Simulation summary

Formula; Symmetry; Case; experiment; Functional; Electron affinity [eV]
ordered Hf0.75Ti0.25Se2; P2/m, monoclinic; freestanding sheet, 1 layer; -; HSE06+D3; 5.05
Rb2NbO3F; -; (100) film, about 10 Å thick, with K for the outermost Rb; -; DFT (r2SCAN); 3.18
ordered PtS0.5Te1.5; C2/m, monoclinic; freestanding sheet, 1 layer; -; r2SCAN+D3(BJ); 4.33
hexagonal La2O3(10-11) slab; P-3m1, trigonal; 11.8 Å film; La2O3 (P-3m1): electron affinity 1.9 eV; hybrid DFT (HSE06); 0.94